Computed values

| crystal | case | method | remark | N↑ − N↓ summed over all O atoms [electrons] | N↑ − N↓ summed over all Y atoms [electrons] | N↑ − N↓ summed over all Zr atoms [electrons] |
|---|---|---|---|---|---|---|
| monoclinic zirconia | yttrium substituting for zirconium (YZr), charge 0, spin 1/2, about C1 symmetry | HSE | a lower, rearranged state exists | 1.04 | -0.01 | -0.04 |